Calculated properties

We ran RPBE//rev-vdW-DF2 on Al(hfac) adsorbed on Rh(100) (hfac: hexafluoroacetylacetonate) (remark: the same calculation in rev-vdW-DF2 missed its lab check) and found that its formation energy E_f with respect to solid aluminum and gaseous H2O, CH4, HF and H2 is 9.50 eV.
We ran r2SCAN on interstitial O atom in the vicinity of the a-HfO2/a-In2O3 interface (6.8 Å into the amorphous In2O3 layer from interface #1, charge-+2 geometry bonded to 1 In + 2 O, charge--2 geometry bonded to 4 In, EF at a-In2O3 VBM, against the O2 molecule) (remark: one site in one model; its depth differs with its charge; not checked against measurements) and found that its defect formation energy E_f for q = +2 is -0.63 eV.
We ran optB88-vdW//rev-vdW-DF2 on CH2CN adsorbed on Al/Ru-terminated RuAl(110) (remark: the same calculation in rev-vdW-DF2 missed its lab check) and found that its formation energy referenced to gas-phase CH4, NH3 and H2 is 2.33 eV.
When interstitial Cl near the interface of amorphous Al2O3 on amorphous InGaZnO4 (0.9 Å into the amorphous InGaZnO4 from interface 1, bonded to 1 Ga + 1 Zn at charge +1, bonded to 1 Ga + 1 Zn at charge -1, Fermi level at the VBM of amorphous InGaZnO4, against Cl2 molecules) is calculated with HSE06 (remark: one site in one model; includes a wider rearrangement of the stack; the defect moves or rebonds away from this site; not checked against measurements), the defect formation energy E_f for q = +1 is -0.69 eV and the defect formation energy E_f for q = 0 is 0.99 eV.
When interstitial N atom in the vicinity of the a-SiO2/a-InGaZnO4 interface (1.8 Å into the amorphous InGaZnO4 from interface 2, bonded to 1 Ga + 2 O at charge +3, bonded to 1 In + 1 O + 1 Si + 1 Zn at charge -1, Fermi level at the VBM of amorphous InGaZnO4, against N2 molecules) is calculated with r2SCAN (remark: one site in one model; includes a wider rearrangement of the stack; its depth differs with its charge; not checked against measurements), the defect formation energy E_f for q = -1 is 5.37 eV.
When an O vacancy near the interface of SiO2 on Si(111) (2.2 Å into the amorphous SiO2 from interface 2, at a site bonded to 2 Si, Fermi level at the VBM of Si, against O2 molecules) is calculated with HSE06 (remark: one site in one model; the carrier is trapped on other atoms nearby; its rebonding leaves an atom further out short of a bond; not checked against measurements), the defect formation energy E_f for q = +1 is 6.01 eV.
When SiH3 adsorbed on a silicon-terminated TaSi2(10-12) slab precovered with 7.9 bromine atoms per nm² (slab cell with a surface area of 1.53 nm²) is calculated with rev-vdW-DF2 (remark: this method missed its lab check on clean surfaces; the surface itself rearranges; an adsorbed state may be short-lived; the layer has a lower arrangement that the search missed; may include a further rebuilding of the surface), the reaction energy of formation from gaseous SiH4 and gaseous H2 is 0.59 eV and the adsorption energy relative to that on the clean surface (positive = destabilized) is 1.48 eV.
When AlCl2 adsorbed on the mixed aluminum/cobalt-terminated (110) face of CoAl already covered with 5.5 phosphorus atoms per square nanometer (slab cell with a surface area of 0.91 nm²) is calculated with RPBE//rev-vdW-DF2 (remark: the same calculation in rev-vdW-DF2 missed its lab check on clean surfaces; the program warned about an electronic state), the E_form (ref. Al(s), HCl(g), H2(g)) is -2.91 eV and the adsorption energy relative to that on the clean surface (positive = destabilized) is 0.21 eV.
We ran HSE06 on C_i near the Al2O3/4H-SiC(0001) interface (4.0 Å into the amorphous Al2O3 from interface 2, the C face, (000-1), of 4H-SiC against Al2O3, bonded to 1 Al + 2 O at charge +2, bonded to 5 Al at charge -4, Fermi level at the VBM of 4H-SiC, against graphite) (remark: one site in one model; includes a wider rearrangement of the stack; not checked against measurements) and found that its defect formation energy E_f for q = 0 is 3.09 eV.
We ran optB88-vdW//rev-vdW-DF2 on adsorbed SiCH2CHCH2 on Ni–Si-terminated NiSi(010) (lattice constants ordered b < a < c) (remark: the same calculation in rev-vdW-DF2 missed its lab check) and found that its formation energy referenced to gas-phase CH4, SiH4 and H2 is 1.31 eV.
We ran rev-vdW-DF2 on SiI* on Si-terminated HfSi(210) (cell axes b < c < a) (remark: this method missed its lab check; some starts fell apart, so it may be short-lived) and found that its formation energy referenced to gas-phase SiH4, HI and H2 is -1.56 eV.
We ran HISS on interstitial O atom in the vicinity of the a-HfO2/a-InGa3Zn2O8 interface (0.3 Å into the amorphous InGa3Zn2O8 from interface 1, bonded to 1 O + 2 Zn at charge +1, bonded to 2 Hf + 2 Zn at charge -2, Fermi level at the VBM of amorphous InGa3Zn2O8, against O2 molecules) (remark: one site in one model; includes a wider rearrangement of the stack; not checked against measurements) and found that its defect formation energy E_f for q = -1 is 3.40 eV and its defect formation energy E_f for q = -2 is 5.46 eV.
We ran HSE06 on F on O's site in amorphous In-Ga oxide (In:Ga = 1:2) (at an O site originally bonded to Ga at 1.83 Å, In at 2.06 Å, In at 2.15 Å, Fermi level at the conduction band minimum, against ½F2 and ½O2) (remark: a learned potential made the glass; not checked against measurements; one site in one model; it settled at another place or with other bonds; includes a lasting rearrangement of the glass) and found that its E^f (q = +1) is -0.48 eV.
We ran r²SCAN+rVV10//rev-vdW-DF2 on CH3CH2O adsorbed on Ir(111) precovered with 1.9 (MeCp) per nm² (1.61 nm² cell) (remark: the same calculation in rev-vdW-DF2 missed its lab check on clean surfaces) and found that its formation energy referenced to gas-phase CH4, H2O and H2 is 1.68 eV.
We ran r²SCAN+rVV10//rev-vdW-DF2 on Al(N(CH3)2)(Me-amd) adsorbed on Al/Cu-terminated η2-CuAl(001) (axes b < c < a) (Me-amd: N,N'-dimethylacetamidinate) (remark: the same calculation in rev-vdW-DF2 missed its lab check) and found that its formation energy referenced to solid Al and gas-phase CH4, NH3 and H2 is 3.72 eV.
We ran HISS on Ga_Al point defect close to the interface of amorphous Al2O3 on amorphous In3GaZn2O8 (2.3 Å into the amorphous Al2O3 from interface 2, at a site bonded to 4 O, Fermi level at the VBM of amorphous In3GaZn2O8, against α-Ga and fcc Al) (remark: one site in one model; a hybrid's energy for a metal is a doubtful reference; not checked against measurements) and found that its defect formation energy E_f for q = 0 is 3.19 eV.
When Al(N(CH3)2)(EtCp) adsorbed on Al-terminated NiAl(100) is calculated with rev-vdW-DF2 (remark: this method missed its lab check; an adsorbate's ring lies on the surface, and has nearly left its metal), the formation energy referenced to solid Al and gas-phase CH4, NH3 and H2 is 5.46 eV.
We ran HISS on In_Hf point defect close to the interface of amorphous HfO2 on amorphous InGaZnO4 (a-HfO2, 5.7 Å from interface 1, 7-fold O-coordinated site, EF = VBM of a-InGaZnO4, μ referenced to tetragonal In and hcp Hf) (remark: one site in one model; a hybrid's energy for a metal is a doubtful reference; not checked against measurements) and found that its defect formation energy E_f for q = 0 is 8.09 eV and its defect formation energy E_f for q = -1 is 9.69 eV.
We ran r2SCAN on a Ga vacancy near the interface between HfO2 and GaN(0001) (Ga-polar (0001) GaN/HfO2 interface 1, 6.1 Å deep in GaN, 4 N neighbours, EF = E_VBM(GaN), referenced to α-Ga) (remark: one site in one model; the defect moves or rebonds away from this site; not checked against measurements) and found that its defect formation energy E_f for q = +3 is 6.68 eV and its defect formation energy E_f for q = +2 is 7.10 eV.
When cyclo[CCCHCHCH] adsorbed on an Al/Cu-terminated θ-CuAl2(101) slab is calculated with optB88-vdW//rev-vdW-DF2 (remark: the same calculation in rev-vdW-DF2 missed its lab check), the reaction energy of formation from gaseous CH4 and gaseous H2 is 6.16 eV.
When Al on Si's site near the interface of pseudomorphic Si0.75Ge0.25 on Si(001) (2.1 Å into the Si0.75Ge0.25 from interface 1, at a site bonded to 4 Si, Fermi level at the VBM of Si0.75Ge0.25, against fcc Al and Si) is calculated with HISS (remark: one site in one model; a hybrid's energy for a metal is a doubtful reference; not checked against measurements), the defect formation energy E_f for q = -1 is 1.22 eV.
When an O vacancy near the interface of ZrO2/SiO2 on the (001) surface of Si (4.7 Å into the amorphous ZrO2 from interface 3, the second interface of SiO2 with ZrO2, at a site bonded to 3 Zr, Fermi level at the VBM of Si, against O2 molecules) is calculated with r2SCAN (remark: one site in one model; not checked against measurements), the defect formation energy E_f for q = +1 is 6.23 eV and the defect formation energy E_f for q = 0 is 6.55 eV.
When SiH2I adsorbed on Si-terminated Mo3Si(110) precovered with 3.7 PF3 per nm² (1.35 nm² cell) is calculated with optB88-vdW//rev-vdW-DF2 (remark: the same calculation in rev-vdW-DF2 missed its lab check on clean surfaces), the formation energy referenced to gas-phase SiH4, HI and H2 is -1.56 eV.
When interstitial O atom in the vicinity of the a-HfO2/a-Al2O3 interface (3.1 Å into the amorphous HfO2 layer from interface #1, charge-+2 geometry bonded to 2 Hf + 1 O, charge--2 geometry bonded to 3 Hf, EF at a-HfO2 VBM, against the O2 molecule) is calculated with HSE06 (remark: one site in one model; includes a wider rearrangement of the stack; the defect moves or rebonds away from this site; not converged with the cell's size; not checked against measurements), the defect formation energy E_f for q = 0 is 0.71 eV and the defect formation energy E_f for q = -1 is 2.58 eV.
We ran r2SCAN on Si_Al point defect close to the interface of amorphous Al2O3 on amorphous SiO2 (1.7 Å into the amorphous Al2O3 from interface 2, at a site bonded to 4 O, Fermi level at the VBM of amorphous Al2O3, against Si and fcc Al) (remark: one site in one model; includes a wider rearrangement of the stack; not converged with the cell's size; an unsure charge correction; not checked against measurements) and found that its defect formation energy E_f for q = -1 is 6.01 eV.
We ran optB88-vdW//rev-vdW-DF2 on CH2 adsorbed on a silicon-terminated CoSi2(111) slab precovered with 5.4 nitrogen atoms per nm² (slab cell with a surface area of 1.12 nm²) (remark: the same calculation in rev-vdW-DF2 missed its lab check on clean surfaces; the surface itself rearranges; the layer rearranges into a lower form than its reference; may include a further rebuilding of the surface; the layer is metastable) and found that its reaction energy of formation from gaseous CH4 and gaseous H2 is 0.80 eV and its adsorption energy relative to that on the clean surface (positive = destabilized) is -0.01 eV.
When vacant O site in amorphous In–Hf–Zn oxide (In:Hf:Zn = 3:1:2) (averaged across sites, EF at the CBM, relative to half the O2 energy) is calculated with HISS (remark: a learned potential made the glass; not checked against measurements), the E^f (q = +2) is 4.12 eV.
We ran r2SCAN on a Ga vacancy near the interface of SiO2 on the polar faces of GaN (Ga-polar (0001) GaN/SiO2 interface 1, 5.9 Å deep in GaN, 4 N neighbours, EF = E_VBM(GaN), referenced to α-Ga) (remark: one site in one model; not checked against measurements) and found that its defect formation energy E_f for q = 0 is 7.43 eV and its defect formation energy E_f for q = -1 is 8.30 eV.
We ran HISS on Ga-on-Si substitution near the Si3N4/polar Al0.25Ga0.75N interfaces (2.8 Å into the amorphous Si3N4 from interface 2, the N face, (000-1), of Al0.25Ga0.75N against Si3N4, at a site bonded to 4 N, Fermi level at the VBM of Al0.25Ga0.75N, against α-Ga and Si) (remark: one site in one model; a hybrid's energy for a metal is a doubtful reference; not checked against measurements) and found that its defect formation energy E_f for q = -2 is 7.93 eV.
We ran HSE06 on an O vacancy near the interface of HfO2/SiO2 on the (110) surface of Si (0.1 Å into the amorphous HfO2 from interface 2, the first interface of SiO2 with HfO2, at a site bonded to 2 Hf + 1 Si, Fermi level at the VBM of Si, against O2 molecules) (remark: one site in one model; not checked against measurements) and found that its defect formation energy E_f for q = +1 is 5.45 eV and its defect formation energy E_f for q = 0 is 6.23 eV.
We ran r2SCAN on interstitial O near the interface of amorphous Al2O3 on amorphous InGaZn4O7 (0.7 Å into the amorphous Al2O3 from interface 1, bonded to 1 Al + 3 Zn at charge +1, bonded to 1 Al + 1 Ga + 1 Zn at charge -2, Fermi level at the VBM of amorphous InGaZn4O7, against O2 molecules) (remark: one site in one model; the defect moves or rebonds away from this site; not converged with the cell's size; not checked against measurements) and found that its defect formation energy E_f for q = 0 is 1.20 eV.
We ran HISS on H_i in the interfacial region of Si4O5N2 on Si(001) (1.3 Å into the Si from interface 1, bonded to 1 N at charge +1, bonded to 1 Si at charge -1, Fermi level at the VBM of Si, against H2 molecules) (remark: one site in one model; not checked against measurements) and found that its defect formation energy E_f for q = -1 is 2.11 eV.